At the r2SCAN+rVV10 level, RhF₅ [C2/c, No. 15] shows a nearest-neighbour Rh–F distance of 1.83 Å. According to r2SCAN, RaNb2F11 [Ibam] has a nearest-neighbour Nb–F distance of 1.94 Å and a nearest-neighbour Ra–F distance of 2.73 Å. According to r2SCAN, V3Rh [Cmcm] has a minimum V–V interatomic distance of 2.53 Å and a nearest-neighbour V–Rh distance of 2.59 Å. At the r2SCAN level, Al₂ZnFe [P4/mmm, No. 123] shows a nearest-neighbour Fe–Al distance of 2.50 Å and a nearest-neighbour Zn–Al distance of 2.66 Å. At the r2SCAN+U level, OsNiCa₂O₆ [P2₁/c, No. 14] shows a nearest-neighbour Os–O distance of 1.91 Å, a nearest-neighbour Ni–O distance of 2.04 Å and a nearest-neighbour Ca–O distance of 2.31 Å. At the r2SCAN level, Cd₂LiIO₆ [R3̄, No. 148] shows a nearest-neighbour I–O distance of 1.88 Å, a nearest-neighbour Li–O distance of 2.14 Å and a nearest-neighbour Cd–O distance of 2.20 Å. At the r2SCAN level, MnLaGe₃ [P6₃/mmc, No. 194] shows a minimum Ge–Ge interatomic distance of 2.57 Å, a nearest-neighbour Mn–Ge distance of 2.59 Å and a nearest-neighbour La–Ge distance of 3.13 Å. At the r2SCAN+rVV10 level, ZnCuCsS₂ [Cmme, No. 67] shows a nearest-neighbour Cu–S distance of 2.15 Å, a nearest-neighbour Zn–S distance of 2.37 Å and a nearest-neighbour Cs–S distance of 3.52 Å.